First-principles data

the titanium niobium germanide Ti3Nb3Ge2 (space group R32, #155) was studied in DFT (r2SCAN), where its Ge 4p orbital occupancy per atom equals 3.1 and its centre of gravity of the occupied Ge 4p states with respect to the Fermi energy equals -3.35 eV.
Y2ZnIn3 intermetallic (space group Fmmm, #69) was studied in DFT (r2SCAN), where its Y 4d orbital occupancy per atom equals 2.3, its centre of gravity of the occupied Y 4d states with respect to the Fermi energy equals -1.93 eV, its Zn 3d orbital occupancy per atom equals 9.9, its centre of gravity of the occupied Zn 3d states with respect to the Fermi energy equals -7.60 eV, its In 5s orbital occupancy per atom equals 1.1 and its centre of gravity of the occupied In 5s states with respect to the Fermi energy equals -6.31 eV.